Crystal  Case  Theory  Remark  Isotropic ⁷⁵As hyperfine coupling a [MHz]  Axial ⁷⁵As hyperfine coupling b (A∥ = a + 2b) [MHz]
ZB GaAs  Zn dopant on a Ga site neighboring Ga on the As site, charge 0, spin 1/2, about Cs symmetry, nucleus: As with 4 Ga at 2.45 to 2.46 Å, 8.03 Å from the atom with the most spin, mean of 2 alike  DD-PBE0 on HSE06 geometries  probably depends on the cell's size; the isotropic part lacks core polarization  5.66  8.89
argutite (GeO2)  Ge vacancy neighboring an As dopant on a Ge site, charge -2, spin 1/2, about C1 symmetry, nucleus: As with 6 O at 1.71 to 1.93 Å, part of the defect, 4.41 Å from the atom with the most spin  PBEsol on HSE06 geometries  the isotropic part lacks core polarization; in a test radical the isotropic part was over 25% off the all-electron value  -3.46  0.13